{"formula": "rutile GeO2", "case": "Ir-on-Ge substitution (Ir_{Ge}), 1 in 16", "xc": "r2SCAN meta-GGA", "remark": "doubtful", "substitutional energy [eV]": 3.24}
{"formula": "β-RbCO2", "case": "F-on-O substitution (F_{O}) (site 1 of 2), 1 in 16", "xc": "GGA-PBEsol", "M_tot per cell [Bohr magnetons]": 1, "maximum spin magnetic moment on a single atom [Bohr magnetons]": 0.140}
{"formula": "ilmenite-type ZnSiO3(11-20) surface", "sg": "R-3", "case": "9.5 Å film", "xc": "r2SCAN meta-GGA", "ionization potential [eV]": 7.43}
{"formula": "monoclinic Ni3AgSn3(010) surface", "sg": "Cm", "case": "4.1 Å film", "xc": "HISS", "calculated band gap E_g [eV]": 0.00}
{"formula": "tetragonal WAs(110) surface", "sg": "I4_1md", "case": "5.9 Å film", "xc": "GGA-PBEsol", "E_vac − E_F [eV]": 4.54}
{"formula": "tetragonal Cu2STe", "sg": "P4mm", "xc": "rev-vdW-DF2", "ΔE_f [eV per atom]": -0.13}
{"formula": "monoclinic Ca2Ag3AuGe2S8", "sg": "P2", "xc": "r²SCAN+rVV10", "remark": "doubtful: it includes the strain energy of another functional's geometry", "ΔE_f [eV per atom]": -0.84}
{"formula": "tetragonal CuGaSiSe4", "sg": "I-4", "case": "neutral Si vacancy (V_{Si}), 35-atom cell, from the pure elements", "xc": "GGA-PBEsol", "formation energy [eV]": 2.39}
{"formula": "cubic LiHfPtAl", "sg": "F-43m", "case": "Ge-on-Al substitution (Ge_{Al}), 1 in 8", "xc": "HSE06 hybrid DFT", "remark": "doubtful: it includes the strain energy of another functional's geometry", "substitutional energy [eV]": 1.64}
{"formula": "ScHf2Zn9", "sg": "C2/m", "case": "(100) surface, 12.5 Å film", "xc": "HSE06 hybrid DFT", "E_vac − E_F [eV]": 4.00}
{"formula": "Pb2TiRuO6", "sg": "Pm", "xc": "SCAN+rVV10", "remark": "doubtful: the gap is so narrow that the bands may be inverted", "electron effective mass [m0]": 1.99}
{"formula": "orthorhombic HfTi2N(100) surface", "sg": "Cmmm", "case": "4.6 Å film", "xc": "HSE06 hybrid DFT", "remark": "doubtful: it includes the strain energy of another functional's geometry", "surface formation energy [J m-2]": 2.08}